Computed values

formula  case  functional  remark  energy of S = 3/2 above S = 5/2 [kJ/mol]  energy of S = 1/2 above S = 5/2 [kJ/mol]
gaseous Mn(C11H25NPTe)2 (C11H25NPTe has SMILES CC(C)[N-]P(=[Te])(C(C)(C)C)C(C)(C)C)  derived from the crystal (space group P21/c, 4 formula units per primitive cell)  r2SCAN on an unrelaxed geometry taken from a crystal  the crystal's bond lengths may be wrong, to judge by measurements  133  177